1. L12 Cu3Pt, point defect As_Cu, 1 of 24 replaced: HSE06 hybrid DFT substitution energy E_sub -0.6 eV
2. tetragonal Hf2Si (hafnium silicide) (I4/mcm, No. 140), point defect Zn_Si, 1 of 8 replaced: DFT (PBEsol) substitution energy E_sub 2.1 eV
3. tetragonal ScZrTe (scandium zirconium telluride) (P4/nmm, No. 129), point defect In_Sc, 1 of 8 replaced: PET-MAD-S 1.6 (machine-learned potential) substitution energy E_sub 2.3 eV
4. InGa3PAs3 (P1), Si substituting for As (next to 2 Ga and 2 In), 1 in 12: DFT (PBEsol) substitution energy E_sub 1.4 eV
5. tetragonal intermetallic Hf2NbPd9 (P4/mmm, No. 123), point defect Ti_Hf, 1 of 4 replaced: PET-OMat-S (machine-learned potential) substitution energy E_sub 0.8 eV
6. tetragonal CdSn3Te4 (cadmium tin telluride) (P4/mmm, No. 123), point defect Cu_Sn (site 1 of 2), 1 of 12 replaced: BEEF-vdW (remark: doubtful: it includes the strain energy of another functional's geometry) substitution energy E_sub 0.8 eV
7. Co4Si5 (P21/m), Fe substituting for Co (site 1 of 4), 1 in 16: DFT (PBEsol) substitution energy E_sub 0.5 eV
8. MnFe9CoPt (P4mm), Cu substituting for Fe (site 2 of 6), 1 in 18: r2SCAN meta-GGA substitution energy E_sub 0.6 eV
9. MAX-phase CGaNb2, point defect Si_Ga, 1 of 8 replaced: r2SCAN meta-GGA substitution energy E_sub 0.1 eV
10. rhombohedral Al2Ga6NP7 (R3m, No. 160), point defect Se_P (site 3 of 7), 1 of 21 replaced: PET-OMAD-S (machine-learned potential) substitution energy E_sub -0.2 eV
11. chalcopyrite As2CdGe, point defect Sb_As, 1 of 16 replaced: DFT (PBEsol) substitution energy E_sub 0.4 eV
12. ZnTa2O6 (P42/mnm), Na substituting for Ta, 1 in 8: PET-OMat-S+D3(BJ) (machine-learned potential) substitution energy E_sub 12.3 eV